DFT results

gas-phase reaction e + B(PH3) → PH3⁺ + B + 2e by PBE0-D3(BJ)//ωB97X-D3(BJ) (remark: not checked against measurements; a ground state's spin is unsure) -> thermodynamic threshold energy at 0 K 10.42 eV